Compound, Space group, Functional, Remark, Result
Mo2S7SeW2, P3m1, rVV10, -, orientationally averaged effective hole mass (harmonic average) 0.990 m_0; VRH shear modulus G 36.70 GPa; polycrystalline Young's modulus (Hill) 90.84 GPa; second-order elastic constant C11 210.1 GPa; second-order elastic constant C12 51.97 GPa
AlB7P8, P3m1, SCAN, -, orientationally averaged effective hole mass (harmonic average) 0.358 m_0
K2Li2ZrSe4 (potassium lithium zirconium selenide), C2/m, DFT (r2SCAN), doubtful, orientationally averaged effective hole mass (harmonic average) 0.616 m_0
Ba2AuAs (barium gold arsenide), R-3m, LDA (VWN), doubtful, orientationally averaged effective hole mass (harmonic average) 0.776 m_0
Al2Ga2SnSb2Te, C2, DFT (r2SCAN), -, orientationally averaged effective hole mass (harmonic average) 0.196 m_0; ω_max(Γ) of the simulation cell 327.0 cm-1; mixing energy relative to Ga4SnSb2Te and Al4SnSb2Te in the I-42m structure 0.974 meV per atom
CdGaAsS, R3m, BEEF-vdW, doubtful: the gap is so narrow that the bands may be inverted, orientationally averaged effective hole mass (harmonic average) 0.057 m_0
Cs3NbSe3Te, R3m, r2SCAN+D3(BJ), -, orientationally averaged effective hole mass (harmonic average) 1.753 m_0; ω_max(Γ) of the simulation cell 318.3 cm-1
CuSCO3F3, R-3, DFT (LDA), -, orientationally averaged effective hole mass (harmonic average) 4.318 m_0